With r2SCAN ΔSCF, we obtain for a Ga atom (with a share of the trapped electrons; neighbours O at 1.94, 1.94, 1.96 and 2.03 Å; nearest metal Ga at 2.49 Å; 2.66 Å from the defect) at an O vacancy holding one H (charge -1; as H on metal; the missing O was bonded to 2 Ga and 1 Zn; nearest metals Ga at 1.9 Å, Zn at 2.1 Å, Ga at 2.7 Å, Ga at 3.1 Å and Zn at 3.4 Å) in glassy InGaZnO₄ (remark: not checked against measurements; a learned potential made the glass; it may ionize in a larger cell; metals trap two of the electrons, and in HSE06 such forms are almost never as stable as charge +1; without the cell's charged background, about 0.2 eV higher per unit of positive charge) a Ga 2p core-level shift (CLS) from the mean Ga binding energy in the pristine film of -0.76 eV.